Computed values

| Crystal | System | Theory | Remark | C_Q(¹⁷O) [MHz] |
|---|---|---|---|---|
| InGaZnO₄ in the amorphous phase | O atom (bonded to 1 In, 1 Ga and 1 Zn; 3.89 Å from the defect) at interstitial H (charge -1; as H on metal; nearest metals Zn at 1.6 Å, Zn at 1.8 Å, In at 2.7 Å, In at 2.7 Å and Zn at 3.2 Å) | HSE06 on r²SCAN geometries | such values missed their lab check; a learned potential made the glass; usually not the lowest form at this charge; includes a lasting rearrangement of the glass | 3.68 |